Cu4RhPtMg2 (I4/mmm, tetragonal) | HSE | formation energy: -0.36 eV atom⁻¹
Zn3NbMg2 (P4/mmm, tetragonal) | GGA-PBEsol | formation energy: -0.04 eV atom⁻¹